{"compound": "breakdown of CHCO already adsorbed on rhodium (211) into CH* and CO*", "method": "rev-vdW-DF2", "remark": "this method missed its lab check", "forward barrier Ea,fwd, referenced to the adsorbed reactant [eV]": 0.64}
{"compound": "reaction Ru(C6H6)(chd)* → Ru(cyclo[CH2CHCHCHCHCH])(C6H6)* + H* on Ru(10-15)", "system": "chd: 1,3-cyclohexadiene", "method": "rev-vdW-DF2", "remark": "this method missed its lab check; DFT didn't follow the whole path", "forward barrier Ea,fwd, referenced to the adsorbed reactant [eV]": 0.42, "Ea,app (from the gas-phase reactant) [eV]": -3.66}
{"compound": "decomposition of surface-bound CH3C(CH2)(CH3)NH2 to surface-bound CH3C(CH)(CH3)NH2 and hydrogen adatom on Ir(111)", "method": "RPBE//rev-vdW-DF2", "forward barrier Ea,fwd, referenced to the adsorbed reactant [eV]": 0.46}
{"compound": "elementary step Al(C2H5)I* → AlI* + C2H5* on θ-CuAl2(001) with Al termination", "method": "RPBE//rev-vdW-DF2", "forward barrier Ea,fwd, referenced to the adsorbed reactant [eV]": 0.60}
{"compound": "surface reaction SiH2Br_ads → SiH2_ads + Br_ads on tetragonal MoSi2(110) terminated by both Mo and Si atoms", "method": "RPBE//rev-vdW-DF2", "forward barrier Ea,fwd, referenced to the adsorbed reactant [eV]": 0.16}
{"compound": "elementary step MoO(OH)* → MoO* + OH* on the Mo/N termination of β-Mo2N(001)", "method": "optB88-vdW//rev-vdW-DF2", "remark": "the same calculation in rev-vdW-DF2 missed its lab check", "forward barrier Ea,fwd, referenced to the adsorbed reactant [eV]": 1.42}
{"compound": "decomposition of surface-bound WOF3 to surface-bound WF3 and oxygen adatom on W(110)", "method": "rev-vdW-DF2", "remark": "this method missed its lab check; the barrier may be too low, as DFT didn't follow the whole path", "forward barrier Ea,fwd, referenced to the adsorbed reactant [eV]": 0.67}
{"compound": "CHCH(C)O* → CHCHO* + C* on Mo(111)", "method": "RPBE//rev-vdW-DF2", "forward barrier Ea,fwd, referenced to the adsorbed reactant [eV]": 0.90}
{"compound": "elementary step CCC* → C2* + C* on NiAl(110) with mixed Al/Ni termination", "method": "rev-vdW-DF2", "remark": "this method missed its lab check", "forward barrier Ea,fwd, referenced to the adsorbed reactant [eV]": 1.16}
{"compound": "CNH* → NH* + C* on Si-terminated NiSi2(111)", "method": "rev-vdW-DF2", "remark": "this method missed its lab check; the surface itself rearranges", "forward barrier Ea,fwd, referenced to the adsorbed reactant [eV]": 1.72}
{"compound": "elementary step SiH3Cl* → SiH2Cl* + H* over the silicon-terminated (021) facet of C49-phase TiSi2 (axis convention a < c < b)", "method": "r²SCAN+rVV10//rev-vdW-DF2", "remark": "the same calculation in rev-vdW-DF2 missed its lab check; the saddle has no imaginary mode on a rigid slab", "forward barrier Ea,fwd, referenced to the adsorbed reactant [eV]": 0.14, "Ea,app (from the gas-phase reactant) [eV]": -0.26}
{"compound": "reaction SiCl* → Cl* + Si* on Ru/Si-terminated CsCl-type RuSi(110)", "method": "r²SCAN+rVV10//rev-vdW-DF2", "remark": "the same calculation in rev-vdW-DF2 missed its lab check", "forward barrier Ea,fwd, referenced to the adsorbed reactant [eV]": 0.99}